Computed values

At the PBE level, cubic ordered Cs0.25K0.75Cl (space group Im-3m, #229) shows a transverse speed of sound in a polycrystal of 1.799 km/s and an elastic Debye temperature of 190.2 K.
According to PBEsol, rhombohedral Sn4S6TeSe (space group R3m, #160) has a transverse speed of sound in a polycrystal of 2.168 km/s and an elastic Debye temperature of 246.0 K.
According to PBE, monoclinic PbGe3TeSe3 (space group Cm, #8) has a transverse speed of sound in a polycrystal of 1.524 km/s and an elastic Debye temperature of 166.7 K.
At the PET-MAD-S 1.6 (machine-learned potential) level, monoclinic MgCd2TeS2 (space group Cc, #9) shows a transverse speed of sound in a polycrystal of 1.930 km/s and an elastic Debye temperature of 214.4 K.
According to r2SCAN, cubic La4Pt4BiSb3 (space group P-43m, #215) has a transverse speed of sound in a polycrystal of 1.741 km/s and an elastic Debye temperature of 194.4 K.
At the PBEsol level, L12 AgPt3 (space group Pm-3m, #221) shows a transverse speed of sound in a polycrystal of 1.993 km/s and an elastic Debye temperature of 269.3 K.
At the PET-MAD-S 1.6 (machine-learned potential) level, orthorhombic InAl3P2Sb2 (space group Pmm2, #25) shows a transverse speed of sound in a polycrystal of 2.797 km/s and an elastic Debye temperature of 313.4 K.
According to MACE-MPA-0 (machine-learned potential), orthorhombic Co3IrGa12 (space group Amm2, #38) has a transverse speed of sound in a polycrystal of 2.579 km/s and an elastic Debye temperature of 338.0 K.
According to PET-OMat-S (machine-learned potential), cubic FeRu3 (space group Pm-3m, #221) has a transverse speed of sound in a polycrystal of 3.770 km/s and an elastic Debye temperature of 526.3 K.
At the SevenNet-l3i5 (machine-learned potential) level, orthorhombic Cs4Ag3AuO4 (space group Fmm2, #42) shows a transverse speed of sound in a polycrystal of 1.265 km/s and an elastic Debye temperature of 138.0 K.
At the PET-OMat-S (machine-learned potential) level, monoclinic Co2IrPtNi4Si8 (space group Pm, #6) shows a transverse speed of sound in a polycrystal of 3.111 km/s and an elastic Debye temperature of 442.5 K.
According to PET-OMat-S+D3(BJ) (machine-learned potential), orthorhombic Cs2Y2Cd2Te5Se (space group Amm2, #38) has a transverse speed of sound in a polycrystal of 1.662 km/s and an elastic Debye temperature of 167.4 K.
At the rigid-ion Morse (force field) level, monoclinic Ba3SrZr4O12 (space group Pm, #6) (remark: doubtful) shows a transverse speed of sound in a polycrystal of 4.151 km/s and an elastic Debye temperature of 561.0 K.
According to PET-OMat-S (machine-learned potential), Hf5WMo2N8 (space group Pm) has a transverse speed of sound in a polycrystal of 3.854 km/s and an elastic Debye temperature of 568.5 K.
At the SevenNet-0 (machine-learned potential) level, Pb3Sn3S3Te2Se (space group Cm) shows a transverse speed of sound in a polycrystal of 1.243 km/s and an elastic Debye temperature of 134.9 K.
At the SevenNet-l3i5 (machine-learned potential) level, cubic NiIr3 (space group Pm-3m, #221) shows a transverse speed of sound in a polycrystal of 2.394 km/s and an elastic Debye temperature of 335.2 K.
According to SevenNet-l3i5 (machine-learned potential), orthorhombic Ba2SnPbTi4O12 (space group Amm2, #38) has a transverse speed of sound in a polycrystal of 2.573 km/s and an elastic Debye temperature of 346.8 K.
According to PET-OMAD-S (machine-learned potential), orthorhombic ordered BaSn2.5Ge0.5 (space group Amm2, #38) has a transverse speed of sound in a polycrystal of 1.615 km/s and an elastic Debye temperature of 172.8 K.
According to MACE-MPA-0 (machine-learned potential), triclinic SnGeSi2O8 (space group P1, #1) has a transverse speed of sound in a polycrystal of 2.809 km/s and an elastic Debye temperature of 355.9 K.
According to PET-OMat-S (machine-learned potential), luzonite-type InGa3P4 (space group P-43m) has a transverse speed of sound in a polycrystal of 3.152 km/s and an elastic Debye temperature of 370.6 K.
According to PBE, tetragonal Li2AlInSe4 (space group I-4, #82) has a transverse speed of sound in a polycrystal of 2.049 km/s and an elastic Debye temperature of 231.3 K.
According to PET-OMAD-S (machine-learned potential), monoclinic Ga2Al2Se5S (space group Cm, #8) has a transverse speed of sound in a polycrystal of 2.220 km/s and an elastic Debye temperature of 265.5 K.
According to PBEsol, Ti2SnGeO8 (space group Immm) has a transverse speed of sound in a polycrystal of 4.391 km/s and an elastic Debye temperature of 663.9 K.
At the PET-MAD-S 1.6 (machine-learned potential) level, BaCa3F4Cl4 (space group I4mm) shows a transverse speed of sound in a polycrystal of 2.412 km/s and an elastic Debye temperature of 301.3 K.